rev-vdW-DF2 on r2SCAN+rVV10 geometries gives single W atom on freestanding 1T-TiS₂ monolayer with one S vacancy in the top S layer (remark: not checked against measurements; a lower path may be missing; the highest hop lies on one face, not in the crossing) a barrier to cross the sheet from its most stable binding site of 2.51 eV.
PBE0-D3(BJ)//ωB97X-D3(BJ) gives the gas-phase dissociative ionization e⁻ + BMeBr → BMe⁺ + Br + 2 e⁻ (remark: not checked against measurements) a thermochemical threshold at 0 K of 12.14 eV.
B2GP-PLYP-D3(BJ)//ωB97X-D3(BJ) predicts that gaseous PdOBr (name: bromooxopalladium) (remark: not checked against measurements; a ground state's spin is unsure) has an adiabatic ionisation potential (AIP) of 10.13 eV.
DFT-HSE06 gives a N_O-Hᵢ pair in monoclinic ZrO₂ (P2₁/c, No. 14) (charge -1, spin 1/2, on the O site with 3 Zr at a mean 2.09 Å, about C1 symmetry, nucleus: Zr with 7 O at 2.09 to 2.27 Å, 3.3 Å from the atom with the most spin) (remark: this charge is never the stable one) a N↑ − N↓ in the atom's Voronoi cell of 0.170 electrons, an atomic s spin population ρs (PAW sphere) of 0.013 electrons, a p-orbital spin population in the atom's PAW sphere of 0.001 electrons, a d-orbital spin population in the atom's PAW sphere of 0.121 electrons and a f-projected spin magnetization within the atom's PAW sphere of 0.001 electrons.
DFT-r2SCAN gives V_O defect in the interface region of a-Al₂O₃ on a-InGaZn₄O₇ (site with 1 Al, 1 Ga and 2 Zn neighbors in amorphous Al₂O₃, 0.2 Å away from interface 1) (remark: one site in one model; a nearby site is lower; a lower state of another sort isn't counted; not converged with the cell's size; a lower structure may be missing; the same calculation in HSE06 missed its lab check) an effective correlation energy U (negative for negative-U behavior), charge state +1 of -0.72 eV.
DFT-r2SCAN predicts that amorphous gallium zinc oxide (Ga:Zn = 5:1 in atomic ratio) with interstitial oxygen (at a site where it rests at charge 0 as a peroxide ion, with O bonded to Ga at 1.89 Å, and O bonded to Ga at 1.93 Å, Ga at 1.96 Å) (remark: a learned potential made the glass; not checked against measurements, and a related check on crystals missed; the RPA puts such levels lower in energy; one site in one model) has a (0/2-) defect level below the bottom of the conduction band of 1.09 eV.
LC-ωPBE-D3(BJ)/SMD//B3LYP-D4 gives the aqueous reaction SiH2(CH3)(SiH2OH) + H2O2 → SiH2(CH3)(OSiH2OH) + H2O (undissociated molecules at 1 mol/L in pure water, no explicit solvent) (remark: checked against only a few measurements) a change in Gibbs energy on reaction at 25 °C of -537.9 kJ/mol.
RPBE on rev-vdW-DF2 geometries predicts that single zirconium adatom on suspended monolayer NbS₂ (1H polytype) without defects (remark: not checked against measurements) has an out-of-plane migration barrier through the layer from the landing site of 3.38 eV.
DFT-r2SCAN predicts that N at the Σ7 (321)[-111] symmetric tilt grain boundary in fcc Ir (most stable site, one solute atom per 0.83 nm²) has a shortest N-Ir distance from the solute of 1.99 Å, a Bader charge on the N solute atom of -0.96 e and a Voronoi volume of the N solute of 10.6 Å3.
HSE06-D3(BJ)//r2SCAN+rVV10 predicts that the reaction Hf* + 4 F* + 2 Sn(acac)2(g) → Hf vacancy + HfF2(acac)2(g) + 2 SnF(acac)(g) at a top Hf atom (originally bonded to 6 F) on non-crystalline HfF₄ (1.39 nm² surface cell) (remark: r2SCAN+rVV10 missed its lab check on which materials etch; one site of one small amorphous model) has an energy of the overall reaction per atom removed of 1.71 eV.
HISS predicts that a W_Ga center in wurtzite GaN (M_tot = 1 μ_B at q = +2, M_tot = 2 μ_B at q = +1) (remark: such barriers missed their lab check, and real ones can be far lower) has a classical activation energy for electron capture at charge +2, from the CC diagram of 0.58 eV, a Marcus barrier height for electron trapping at the defect with charge +2 of 0.51 eV and a hole capture barrier from Marcus theory (initial charge state +1) of 0.71 eV.
ωB97M-V//ωB97X-D3(BJ) predicts that the gas-phase dissociative ionization e⁻ + TaCl(OEt) → TaCl⁺ + OEt + 2 e⁻ (remark: not checked against measurements; a ground state's spin is unsure; spin-contaminated; a structure keeps a stray imaginary mode) has a thermochemical threshold at 0 K of 12.97 eV.
scalar-relativistic r2SCAN gives an isolated system of two neutral vanadium atoms (lowest potential curve found, separated-atom asymptote set to zero) (remark: not checked against measurements) an interatomic potential energy U(r) at r = 0.2 Å of 9954.5 eV, an interatomic potential energy U(r) at r = 0.25 Å of 6181.5 eV, an interatomic potential energy U(r) at r = 0.3 Å of 3978.3 eV, an interatomic potential energy U(r) at r = 0.35 Å of 2658.6 eV, an interatomic potential energy U(r) at r = 0.4 Å of 1851.6 eV and an interatomic potential energy U(r) at r = 0.45 Å of 1341.1 eV.
ωB97M-V//ωB97X-D3(BJ) gives the dissociative (e,2e) reaction of gas-phase SOCl leading to neutral SCl and the O⁺ ion (remark: not checked against measurements; unsure, as CCSD(T) disagrees) a thermochemical threshold at 0 K of 18.55 eV.
ωB97M-V//r2SCAN+rVV10 gives the reaction Ge-H* + SiMe3(NMe2) → Ge-SiMe3* + HNMe2 (ligand exchange on a hydrogen-ended surface) on H-terminated Ge(100)-(2×1) with one H per dimer atom (1.28 nm² surface cell) (remark: not checked against measurements) an adsorption energy of the reactant before it reacts (negative values mean binding) of -0.52 eV, an overall reaction energy, from separated reactants to separated products of -0.10 eV, a reaction energy excluding product desorption (separated reactants to adsorbed products) of -0.44 eV and an E_des of the gaseous product of 0.35 eV.
r2SCAN+rVV10 predicts that t-phase (P42/nmc) ZrO₂ with La and Ga dopants on 3.12% and 3.12% of the cation sites and compensating vacancies on 1.56% of the O sublattice (zero external stress, random alloy modelled by one Zr₃₀LaGaO₆₃ SQS) has a cell volume per cation of 33.78 Å3.
RPBE gives Mo self-diffusion along the coincidence interface of Mo(110) with TiN(001) (near-coincidence 12:10 cell, rotated through 26.2°, TiN layer under -1.9% and -4.1% in-plane strain) (remark: the same calculation in r2SCAN missed its lab check; an idealized interface) a v_Mo migration energy, [1̄11] direction of 1.16 eV, a v_Mo migration energy, [11̄2] direction of 1.53 eV, an Em of the Mo self-interstitial along [1̄11] of 0.97 eV and an Em of the Mo self-interstitial along [11̄2] of 0.97 eV.
ωB97X-D3(BJ) predicts that gaseous ZnCl2(PMe3)⁻ (doublet, anion of: dichloro(trimethylphosphine)zinc) has a Zn–Cl distance (center to ligand) of 2.357 Å, an interatomic distance d(Zn-P) of 2.487 Å, a chlorine–zinc–chlorine angle of 114 °, a smallest Cl–Zn–P bond angle of 88 ° and a maximum Cl-Zn-P angle of 89 °.
HSE06 on r2SCAN geometries predicts that an H atom (neighbours Zn at 1.79 Å (which has 5 O); nearest O at 2.39 and 2.60 Å) with the most spin in its sphere at interstitial H (charge 0; as H on metal; nearest metals Zn at 1.8 Å, Ga at 2.8 Å, Zn at 2.9 Å, Zn at 3.0 Å and Zn at 3.2 Å) in amorphous In-Ga-Zn oxide (In:Ga:Zn = 1:3:6) (remark: a learned potential made the glass; the structure isn't a minimum in HSE06; this form is never the stable one in HSE06) has a ¹H isotropic hyperfine coupling constant of 1200 MHz, a principal value of A(¹H) with the smallest magnitude of 1197 MHz, a principal value of A(¹H) with the second-largest magnitude of 1199 MHz and a strongest principal hyperfine coupling to the hydrogen-1 nucleus of 1203 MHz.
r2SCAN+rVV10 gives a single Cu adatom on the Cu_0.75Ag_0.25 surface alloy on Cu(100) (alloyed in the top layer only) (remark: this method missed its lab check on metal adatoms; the added element's arrangement is assumed) an E_ads (vs. isolated atom, negative = bound) of -3.273 eV.
r2SCAN + T-matrix and Boltzmann transport gives a Nᵢ center in Si-I (1E20 defects/cc, defect charge +1, free-carrier scattering off) (remark: this method missed its lab check on dopants that give free carriers; rough, as an atom is too loosely held to be harmonic) a mean phonon-defect scattering rate τ⁻¹ at a frequency of 1 THz of 0.74 ns⁻¹, a mean phonon-defect scattering rate τ⁻¹ at a frequency of 1.5 THz of 7.6 ns⁻¹, a mean phonon-defect scattering rate τ⁻¹ at a frequency of 2 THz of 150 ns⁻¹, a mean phonon-defect scattering rate τ⁻¹ at a frequency of 3 THz of 43 ns⁻¹, a mean phonon-defect scattering rate τ⁻¹ at a frequency of 4 THz of 99 ns⁻¹ and a mean phonon-defect scattering rate τ⁻¹ at a frequency of 6 THz of 89 ns⁻¹.
harmonic transition-state theory on RPBE//rev-vdW-DF2 predicts that SiH₃N(CH₃)₂(ads) → N(CH₃)₂(ads) + SiH₃(ads) on Mo(110) (remark: it probably has a faster way to split) has a 200 °C forward rate constant, log10(k/s⁻¹) of 9.3, a 300 °C forward rate constant, log10(k/s⁻¹) of 10.1, a 400 °C forward rate constant, log10(k/s⁻¹) of 10.6, a log10 of the reverse rate constant in s⁻¹ at 300 °C, per site at unit coverages of 6.8 and a log10 of the reactive sticking coefficient at 300 °C of 0.0.
PBEsol on r2SCAN geometries predicts that an additional La atom in organosilicate glass (SiCOH) containing one CH3 group for every three Si (q = +1, mean over supercells) (remark: not checked against measurements; the glass is a bond-switching model; a lower path may be missing) has a migration barrier over 10 Å from the lowest-energy site of 2.92 eV.
DFT-r2SCAN gives Mo at the (10-11)[1-210] symmetric tilt grain boundary in hcp Ru (one solute atom per 0.66 nm²) (remark: this method missed its lab check) a solute segregation energy to the lowest-energy site from a substitutional site in bulk Ru (negative if bound) of -0.23 eV.
r2SCAN+rVV10//rev-vdW-DF2 predicts that the elementary step c-(CH(O)CHCHCHCHCH)* → C₆H₆* + O* over Rh(111) (remark: not checked against measurements; the slab's lower magnetic state isn't used) has a ΔEr (each adsorbed species calculated separately) of -1.07 eV.
ωB97M-V//PBE0-D3(BJ) in PySCF predicts that the gas-phase reaction YCp2F → YCp2 + F (remark: not checked against measurements) has a bond dissociation enthalpy at 298 K of 664.8 kJ/mol.
r2SCAN-D4//PBE0-D3(BJ) predicts that the gas-phase reaction InCl(NH2)2 → InCl(NH2) + NH2 (remark: not checked against measurements) has a bond dissociation enthalpy at 298 K of 269.6 kJ/mol.
LAK on r2SCAN geometries gives In-site-doped InAs (F-43m) with 6.6×10²⁰ C atoms per cm³ (3.7% of that sublattice) (ordered neutral dopants, r2SCAN+rVV10 lattice parameters of the pristine host, spin-orbit coupling neglected) (remark: not checked against measurements; its carriers are neither clearly free nor bound) a ΔEV on doping (host-core aligned) of -0.020 eV, a band-unfolding weight of the VBM state of 94 % and a carbon character of the valence band edge of 0.3 %.
DFT-r2SCAN predicts that the 13 O atoms (those within 4 Å of the defect) at an O vacancy (charge 0; the missing O was bonded to 2 Ga and 1 Zn; nearest metals Ga at 2.3 Å, Zn at 2.7 Å, Ga at 3.1 Å, Ga at 3.2 Å and Zn at 3.5 Å) in amorphous InGaZnO₄ (a-InGaZnO₄) (remark: not checked against measurements; a learned potential made the glass; includes a lasting rearrangement of the glass) has an average defect-induced change in the initial-state O 1s binding energy of the same atoms of 0.03 eV.
r2SCAN+rVV10//rev-vdW-DF2 gives Al₃Cu₂ (P3̄m1, No. 164) an E_form of -0.19 eV/atom.
r2SCAN+rVV10 predicts that the reaction N-H* + SiMe3(NMe2) → N-SiMe3* + HNMe2 (first ligand exchange) on aminated monoclinic HfO2(001), with 3.8 bridging NH2 and 3.8 bridging OH per nm² (1.06 nm² cell) (remark: not checked against measurements) has an adsorption energy of the reactant before it reacts (negative values mean binding) of -0.72 eV, an overall reaction energy, from separated reactants to separated products of -0.28 eV, a reaction energy excluding product desorption (separated reactants to adsorbed products) of -0.67 eV and an E_des of the gaseous product of 0.40 eV.
harmonic transition-state theory on rev-vdW-DF2 predicts that the reaction CH3N(CH3)CH2CHN(CH3)CH3* → CH3N(CH3)CHCHN(CH3)CH3* + H* on Ni-terminated δ-Ni2Si(100) (axes b < a < c) (remark: this method missed its lab check on barriers) has a 200 °C forward rate constant, log10(k/s⁻¹) of 5.5, a 300 °C forward rate constant, log10(k/s⁻¹) of 7.0, a 400 °C forward rate constant, log10(k/s⁻¹) of 8.0 and a log10 of the reverse rate constant in s⁻¹ at 300 °C, per site at unit coverages of 6.4.